DFT results

With LAK + Boltzmann transport with a constant relaxation time, we obtain for Nb1 Ni1 P1 (space group Pnma) (r2SCAN structure, axes b < a < c) (remark: the same calculation in r2SCAN missed its lab check on Hall coefficients for a constant mean free path; the mean Hall coefficient's sign depends on the scattering that is assumed) an ordinary Hall coefficient R<sub>0</sub> at 295 K in a weak field parallel to a (negative for electron-like carriers) of 2.93 ×10⁻¹⁰ m³/C, an initial slope dρ_H/dB of the ordinary Hall resistivity for B ∥ b at 295 K (negative if electron-like) of 12.4 ×10⁻¹⁰ m³/C, a normal Hall coefficient at 295 K in a weak magnetic field parallel to c (negative for n-type conduction) of -31.2 ×10⁻¹⁰ m³/C and an ordinary Hall coefficient R<sub>0</sub> in the weak-field limit at 295 K, averaged over directions (negative for electron-like carriers) of -5.29 ×10⁻¹⁰ m³/C.
Calculations on Al3 B2 Ru4 (space group P4/mmm) (r2SCAN structure) with LAK + Boltzmann transport with a constant mean free path (remark: the same calculation in r2SCAN missed its lab check; the mean Hall coefficient's sign depends on the scattering that is assumed; so anisotropic that a polycrystal's value can lie far from the mean) yield an ordinary Hall coefficient R<sub>0</sub> at 295 K in a weak field parallel to a (negative for electron-like carriers) of 3.24 ×10⁻¹⁰ m³/C, a normal Hall coefficient at 295 K in a weak magnetic field parallel to c (negative for n-type conduction) of -8.63 ×10⁻¹⁰ m³/C and an ordinary Hall coefficient R<sub>0</sub> in the weak-field limit at 295 K, averaged over directions (negative for electron-like carriers) of -0.718 ×10⁻¹⁰ m³/C.
With LAK + Boltzmann transport with a constant relaxation time, we obtain for Ir3 Y5 (space group P6<sub>3</sub>/mcm) (r2SCAN structure) (remark: the same calculation in r2SCAN missed its lab check on Hall coefficients for a constant mean free path; the structure isn't fully relaxed; the mean Hall coefficient's sign depends on the scattering that is assumed) an ordinary Hall coefficient R<sub>0</sub> at 295 K in a weak field parallel to a (negative for electron-like carriers) of 2.50 ×10⁻¹⁰ m³/C, a normal Hall coefficient at 295 K in a weak magnetic field parallel to c (negative for n-type conduction) of -1.84 ×10⁻¹⁰ m³/C and an ordinary Hall coefficient R<sub>0</sub> in the weak-field limit at 295 K, averaged over directions (negative for electron-like carriers) of 1.05 ×10⁻¹⁰ m³/C.
With r2SCAN with spin–orbit coupling + Boltzmann transport with a constant relaxation time, we obtain for Al1 Pd1 Y1 (space group Pnma) (r2SCAN structure, axes b < a < c) (remark: the same calculation in r2SCAN missed its lab check on Hall coefficients for a constant mean free path; a component's sign depends on the scattering that is assumed) an ordinary Hall coefficient R<sub>0</sub> at 295 K in a weak field parallel to a (negative for electron-like carriers) of 0.941 ×10⁻¹⁰ m³/C, an initial slope dρ_H/dB of the ordinary Hall resistivity for B ∥ b at 295 K (negative if electron-like) of -8.51 ×10⁻¹⁰ m³/C, a normal Hall coefficient at 295 K in a weak magnetic field parallel to c (negative for n-type conduction) of 4.44 ×10⁻¹⁰ m³/C and an ordinary Hall coefficient R<sub>0</sub> in the weak-field limit at 295 K, averaged over directions (negative for electron-like carriers) of -1.04 ×10⁻¹⁰ m³/C.
With r2SCAN + Boltzmann transport with electron-phonon scattering, we obtain for D022 titanium trialuminide (remark: this method missed its lab check on Hall coefficients for a constant mean free path) an ordinary Hall coefficient R<sub>0</sub> at 295 K in a weak field parallel to a (negative for electron-like carriers) of 0.275 ×10⁻¹⁰ m³/C, a normal Hall coefficient at 295 K in a weak magnetic field parallel to c (negative for n-type conduction) of 2.06 ×10⁻¹⁰ m³/C, an ordinary Hall coefficient R<sub>0</sub> in the weak-field limit at 295 K, averaged over directions (negative for electron-like carriers) of 0.870 ×10⁻¹⁰ m³/C and a phonon-limited μ<sub>H</sub> at 295 K (from directional averages) of 9.2 cm² V⁻¹ s⁻¹.
Calculations on L10 CuAu (r2SCAN structure) with PBEsol + Boltzmann transport with a constant mean free path (remark: the same calculation in r2SCAN missed its lab check; the lattice has imaginary phonons at 295 K in one or more functionals) yield an ordinary Hall coefficient R<sub>0</sub> at 295 K in a weak field parallel to a (negative for electron-like carriers) of -0.542 ×10⁻¹⁰ m³/C, a normal Hall coefficient at 295 K in a weak magnetic field parallel to c (negative for n-type conduction) of -0.575 ×10⁻¹⁰ m³/C and an ordinary Hall coefficient R<sub>0</sub> in the weak-field limit at 295 K, averaged over directions (negative for electron-like carriers) of -0.553 ×10⁻¹⁰ m³/C.
With r2SCAN + Boltzmann transport with a constant mean free path, we obtain for Mg1 Pd2 (space group Pnma) (r2SCAN structure, axes b < a < c) (remark: this method missed its lab check; so anisotropic that a polycrystal's value can lie far from the mean) an ordinary Hall coefficient R<sub>0</sub> at 295 K in a weak field parallel to a (negative for electron-like carriers) of -5.59 ×10⁻¹⁰ m³/C, an initial slope dρ_H/dB of the ordinary Hall resistivity for B ∥ b at 295 K (negative if electron-like) of -2.00 ×10⁻¹⁰ m³/C, a normal Hall coefficient at 295 K in a weak magnetic field parallel to c (negative for n-type conduction) of -1.99 ×10⁻¹⁰ m³/C and an ordinary Hall coefficient R<sub>0</sub> in the weak-field limit at 295 K, averaged over directions (negative for electron-like carriers) of -3.19 ×10⁻¹⁰ m³/C.
Calculations on NbTe4 (space group P4/mcc) (r2SCAN structure) with r2SCAN with spin–orbit coupling + Boltzmann transport with a constant relaxation time (remark: the same calculation in r2SCAN missed its lab check on Hall coefficients for a constant mean free path; without dispersion, so weakly bound layers or chains may lie too far apart; so anisotropic that a polycrystal's value can lie far from the mean) yield an ordinary Hall coefficient R<sub>0</sub> at 295 K in a weak field parallel to a (negative for electron-like carriers) of -5.99 ×10⁻¹⁰ m³/C, a normal Hall coefficient at 295 K in a weak magnetic field parallel to c (negative for n-type conduction) of -46.3 ×10⁻¹⁰ m³/C and an ordinary Hall coefficient R<sub>0</sub> in the weak-field limit at 295 K, averaged over directions (negative for electron-like carriers) of -19.4 ×10⁻¹⁰ m³/C.